Task: estimate the PBEsol result for Nb3 O8 W1 (P2/m).
Answer: minimum distance from O to its nearest neighbors 1.961 angstrom and maximum distance from O to its first-shell neighbors 2.074 angstrom

Q: What does r²SCAN give for Ta2O5 (Cm)?
A: The minimum distance from O to its nearest neighbors is 1.861 angstrom.

Q: What does PBE give for LuGa2AlO6 (Cm)?
A: The minimum distance from O to its nearest neighbors is 1.766 angstrom and the maximum distance from O to its first-shell neighbors is 2.238 angstrom.

Task: estimate the PBEsol result for ScCu2InO4 (C2/m).
Answer: minimum distance from O to its nearest neighbors 1.817 angstrom and maximum distance from O to its first-shell neighbors 1.824 angstrom

Q: What does PBEsol give for Ag1 La1 O8 W2 (C2/m)?
A: The minimum distance from O to its nearest neighbors is 1.780 angstrom and the maximum distance from O to its first-shell neighbors is 2.119 angstrom.

Task: estimate the PBE+D3(BJ) result for ordered Ba<sub>0.5</sub>Sr<sub>0.5</sub>O<sub>10</sub> (P422) (+2% uniaxial strain along [110]) (remark: doubtful).
Answer: minimum distance from O to its nearest neighbors 1.232 angstrom

Q: What does PBEsol give for Ag5 In3 O4 (C2/m)?
A: The minimum distance from O to its nearest neighbors is 2.079 angstrom and the maximum distance from O to its first-shell neighbors is 2.255 angstrom.

Q: What does r²SCAN give for Cd1 Ge2 O7 Sn1 (C2)?
A: The minimum distance from O to its nearest neighbors is 1.740 angstrom and the maximum distance from O to its first-shell neighbors is 1.766 angstrom.

Task: estimate the PBE result for Bi4 O4 Se1 Te1 (C2/m).
Answer: minimum distance from O to its nearest neighbors 2.338 angstrom and maximum distance from O to its first-shell neighbors 2.382 angstrom

Q: What does r²SCAN give for Ag2 C1 O3 (C2/m)?
A: The minimum distance from O to its nearest neighbors is 1.293 angstrom and the maximum distance from O to its first-shell neighbors is 1.297 angstrom.

Task: estimate the PBEsol result for O5 Sn1 W1 (Pm).
Answer: minimum distance from O to its nearest neighbors 1.799 angstrom and maximum distance from O to its first-shell neighbors 2.167 angstrom

Q: What does PBEsol give for Cd1 O8 W2 Zn1 (P2)?
A: The minimum distance from O to its nearest neighbors is 1.798 angstrom and the maximum distance from O to its first-shell neighbors is 2.425 angstrom.